DFT results

bare TiN(100), reaction [C3H3N2]* + Ru(EtCp)2 → EtCp* + [C3H3N2]Ru(EtCp)* (Ru(EtCp)2 = bis(ethylcyclopentadienyl)ruthenium) at a full inhibitor layer of imidazole (bound by imidazole → C3H3N2* + ½ H2; 3.9 per nm²), less one molecule per cell,, 1.78 nm² cell by r2SCAN+rVV10 (remark: not checked against measurements) → reaction energy (from the separated reactants to the adsorbed products) -0.11 eV